Calculated properties

At the HSE06 with spin-orbit coupling where it matters, over all directions level, ε-indium(III) sulfide shows a me* of 0.11 m₀.

At the r2SCAN+rVV10 level, Ag2SnTe2Se in Cmc21 shows a me* of 0.07 m₀.